[r2SCAN] triclinic KAg2SbS3 (P-1, no. 2): electron effective mass in a direction tilted 14 degrees from the perpendicular to the ab plane = 0.86 m_e, me* at 16° from [110] = 2.5 m_e, me* at 9° from [1−10] = 7.3 m_e
[r2SCAN] BaEuCl2F2 (P4mm): electron effective mass in the ab plane = 0.48 m_e, conduction-band effective mass along c = 1.1 m_e
[r2SCAN+rVV10] triclinic C11H15ClN4O (P-1, no. 2): electron effective mass at 4° from the a axis = 9.0 m_e
[r2SCAN+U+rVV10] CdMn5Br12 (C2/m): effective electron mass in the b direction = 1.2 m_e, effective mass of electrons along the crystallographic a axis = 1.2 m_e, out-of-plane (⊥ ab) electron effective mass m* = 22 m_e
[r2SCAN+rVV10] rhombohedral KAg2PuCl6 (R-3, no. 148): conduction-band effective mass along c = 43 m_e
[r2SCAN] K2BaCu(NO2)6 (Fmmm): effective mass of electrons along the crystallographic a axis = 1.9 m_e, effective electron mass in the b direction = 2.4 m_e
[r2SCAN+U] monoclinic K3MnO3 (P2_1/c, no. 14): electron effective mass at 3° from the normal to the bc plane = 2.0 m_e, electron effective mass at 3° from the c axis = 2.8 m_e, effective electron mass in the b direction = 3.5 m_e
[r2SCAN] Sr2SmCu2TaO8 (P4/mmm): electron effective mass in the ab plane = 0.80 m_e, conduction-band effective mass along c = 2.3 m_e
[r2SCAN+rVV10] orthorhombic CuPaSn2S5 (Cmc2_1, no. 36): effective mass of electrons along the crystallographic a axis = 4.1 m_e, conduction-band effective mass along c = 13 m_e
[r2SCAN+rVV10] orthorhombic Bi3AlTe6 (Cmc2_1, no. 36): effective mass of electrons along the crystallographic a axis = 0.12 m_e, effective electron mass in the b direction = 0.38 m_e, conduction-band effective mass along c = 1.7 m_e
[r2SCAN] AgScHfS4 (Imma): effective mass of electrons along the crystallographic a axis = 0.34 m_e, effective electron mass in the b direction = 0.36 m_e, conduction-band effective mass along c = 0.74 m_e
[r2SCAN+rVV10] rhombohedral Na3Tl3CdCl8 (R-3m, no. 166): electron effective mass in the ab plane = 0.58 m_e, conduction-band effective mass along c = 0.73 m_e
[r2SCAN] rhombohedral Li4HoSc3Se8 (R-3m, no. 166): electron effective mass in the ab plane = 0.59 m_e, conduction-band effective mass along c = 0.91 m_e
[r2SCAN+U] monoclinic MnHPO3 (P2_1/c, no. 14): electron effective mass at 7° from the a axis = 2.9 m_e, effective electron mass in the b direction = 9.1 m_e, electron effective mass in a direction tilted 7 degrees from the perpendicular to the ab plane = 9.3 m_e
[r2SCAN+rVV10] triclinic ZnIn2Te2S2 (P1, no. 1): me* at 2° from [011] = 0.14 m_e, electron effective mass at 14° from the a axis = 0.18 m_e, me* at 19° from [01−1] = 0.23 m_e
[r2SCAN+rVV10] hexagonal LaPuCl6 (P-6, no. 174): conduction-band effective mass along c = 5.5 m_e